With DFT (r2SCAN), we obtain for orthorhombic Sc2Se2Te (space group No. 71) a hole effective mass (harmonic mean over directions) of 0.256 m0.
Calculations on monoclinic Cs2Rb2AgAuP2 (space group No. 5) with BLYP yield a hole effective mass (harmonic mean over directions) of 1.538 m0 and a mixing energy relative to CsRbAuP and CsRbAgP in the Ama2 structure of 0.427 meV/atom.
With DFT (r2SCAN), we obtain for orthorhombic FrNa2P (space group No. 59) a hole effective mass (harmonic mean over directions) of 1.246 m0.
Calculations on monoclinic ordered In0.5Ga0.5S0.75Se0.25 (space group No. 8) with SCAN yield a hole effective mass (harmonic mean over directions) of 0.406 m0.
With DFT (PBEsol), we obtain for tetragonal K3CdH5 (space group No. 140) a hole effective mass (harmonic mean over directions) of 2.036 m0, a Hill shear modulus of 12.15 GPa, an isotropic Young's modulus in the Voigt–Reuss–Hill (VRH) scheme of 29.49 GPa, an elastic modulus C11 of 27.86 GPa, an elastic modulus C12 of 8.25 GPa and an elastic modulus C13 of 12.34 GPa.
With DFT (r2SCAN), we obtain for triclinic Be4Si4SbNAs6 (space group No. 1) (remark: doubtful: the gap is so narrow that the bands may be inverted) a hole effective mass (harmonic mean over directions) of 0.244 m0.
With DFT (PBEsol), we obtain for tetragonal Zn5In2Te8 (space group No. 119) a hole effective mass (harmonic mean over directions) of 0.287 m0.
With GLLB-SC, we obtain for CdGeBr4 (space group C2/m) (remark: doubtful) a hole effective mass (harmonic mean over directions) of 1.375 m0.
With HLE16, we obtain for tetragonal ordered Cd0.5Zn0.5Si0.5Ge0.5As2 (space group No. 82) a hole effective mass (harmonic mean over directions) of 0.165 m0.
With rVV10, we obtain for a sheet of MgTeMoO6 (space group P21212) (2 layers) (remark: doubtful) a hole effective mass (harmonic mean over directions) of 3.646 m0.
Calculations on cubic LiSr4B3N6 (space group No. 229) with hybrid DFT (HSE06) yield a hole effective mass (harmonic mean over directions) of 0.732 m0.
Calculations on ZnGa2Po2Te2 (space group C2) with v2-sregTM yield a hole effective mass (harmonic mean over directions) of 0.269 m0.